Simulation summary

crystal	system	theory	remark	r_min(Pt–O), charge state q = +5 [Å]	r_min(Pt–O), charge state q = +4 [Å]	r_min(Pt–O), charge state q = 0 [Å]	r_min(Pt–Zr), charge state q = -4 [Å]
ferroelectric orthorhombic zirconia	Pt(i) center	DFT (r2SCAN)	this charge state isn't settled	1.97	1.98	1.95	2.41